rutile MgF2 (space group P42/mnm), Br on F's site, with the pure elements as reservoirs by DFT-HSE06 (remark: not checked against measurements) => formation energy with the Fermi level at midgap 5.55 eV, energetically most favorable charge state, Fermi level halfway between VBM and CBM 0.00 e, formation energy (charge +4, Fermi level at VBM) -0.15 eV, formation energy (charge +3, Fermi level at VBM) 0.56 eV, formation energy (charge +2, Fermi level at VBM) 1.27 eV, formation energy (charge +1, Fermi level at VBM) 3.24 eV
wurtzite AlN (space group P63mc), B on Al's site next to C on N's site, charge +2, spin 1/2, about Cs symmetry, nucleus: N with 4 Al at 1.86 to 1.93 Å, 3.32 Å from the atom with the most spin, mean of 2 alike by DD-PBE0 on HSE06 geometries (remark: the sign means little, as η is near 1) => ¹⁴N nuclear quadrupole coupling constant 0.47 MHz